1. WF6 adsorbed on bare C(100)-(2×1), symmetric-dimer reconstruction, coverage 0.99 × 10¹⁴ cm⁻², molecular state: ωB97M-V//r2SCAN+rVV10 (remark: the same calculation in r2SCAN+rVV10 missed its lab check; at best metastable, as a reacted form is lower in r2SCAN+rVV10) adsorption energy E_ads (negative = exothermic) -0.42 eV
2. the gas-phase insertion HfF4 + GeH2 → Hf(GeH2F)F3: ωB97X-D3(BJ) (remark: the bond is only partly broken in the product) internuclear distance R(Hf-F) of the ruptured bond in the reaction product 2.14 angstrom, Mayer bond order of the broken Hf-F bond in the product 0.45, Hf–Ge internuclear separation for the product's new bond 2.71 angstrom, MBO(Hf–Ge) for the new bond in the product 0.63, Ge–F internuclear separation for the product's new bond 1.99 angstrom, MBO(Ge–F) for the new bond in the product 0.45